Crystal  Case  Method  Remark  Result
the reaction CHOH* → COH* + H* on Ir(100)  -  harmonic transition-state theory on rev-vdW-DF2  this method missed its lab check on barriers  log10 kf(200 °C) in s⁻¹ 8.2; log10 kf(300 °C) in s⁻¹ 9.0; log10 kf(400 °C) in s⁻¹ 9.6; 300 °C reverse rate constant per site at unit coverages, log10(k/s⁻¹) 2.2
reaction Si2H6* → 2 SiH3* on Ru(10-15) precovered with 2.4 Me-amd per nm²  1.69 nm² cell, Me-amd: N,N'-dimethylacetamidinate  harmonic transition-state theory on RPBE//rev-vdW-DF2  an adsorbate has partly split; an adsorbed state may be short-lived; it may split as it lands; the barrier may be far too high, as the path may not begin at the reactant's lowest pose; only an estimate, as no saddle converged  log10 kf(200 °C) in s⁻¹ 8.7; log10 kf(300 °C) in s⁻¹ 9.4; log10 kf(400 °C) in s⁻¹ 9.9
reaction Rh(EtCp)(chd)* + O* → Rh(EtCp)* + cyclo[CH(O)CHCH2CH2CHCH]* on Rh(211) precovered with 7.9 O per nm²  1.78 nm² cell, chd: 1,3-cyclohexadiene  harmonic transition-state theory on r2SCAN+rVV10//rev-vdW-DF2  the same calculation in rev-vdW-DF2 missed its lab check on clean surfaces' barriers; the layer rearranges into a higher form than its reference, and a lower one may exist; an adsorbate's ring lies on the surface, and has nearly left its metal; the barrier may be too high, as the path starts above the reactants' lowest state; the barrier may be too low, as DFT didn't follow the whole path; DFT didn't follow the whole path; the slab's lower magnetic state isn't used; may be too fast, as any rise to the separated fragments isn't counted  200 °C forward rate constant per site at unit coverages, log10(k/s⁻¹) -18.1; 300 °C forward rate constant per site at unit coverages, log10(k/s⁻¹) -12.6; 400 °C forward rate constant per site at unit coverages, log10(k/s⁻¹) -8.8
reaction MoH2(EtCp)2* → MoH2(cyclo[C(CH2CH2)CHCHCHCH])(EtCp)* + H* on Mo(110) precovered with 1.7 (EtCp) per nm²  1.75 nm² cell  harmonic transition-state theory on rev-vdW-DF2  this method missed its lab check on clean surfaces' barriers; an adsorbate's ring lies on the surface, and has nearly left its metal; may be too fast, as any rise to the separated fragments isn't counted  log10 kf(200 °C) in s⁻¹ 0.6; log10 kf(300 °C) in s⁻¹ 2.6; log10 kf(400 °C) in s⁻¹ 4.0